First-principles data

When the reaction O-[C4H12NSi]* + MoO2Br2 → O-MoOBr2(O[C4H12NSi])* at a full inhibitor layer of bis(dimethylamino)dimethylsilane (bound by SiMe2(NMe2)2 + H* → SiC4H12N* + C2H7N; 2.1 per nm²), less one molecule per cell, on amorphous SiO2 surface with an OH density of 4.1 nm⁻² (1.45 nm² supercell, gas pressure 10 Pa) is calculated with transition-state theory on rev-vdW-DF2//r2SCAN+rVV10 (remark: not checked against measurements; an unconfirmed saddle; one patch of a glass that a learned potential made; the product can fall back, so it assumes a further step that takes 1 s; the reference layer relaxed to a lower form; the slab has a lower form; with estimated vibrations), the log10(net TOF / s⁻¹) at 250 °C, without competing reactions is -11.5, the log10(net TOF / s⁻¹) at 400 °C, without competing reactions is -11.0 and the log10(net TOF / s⁻¹) at 550 °C, without competing reactions is -11.5.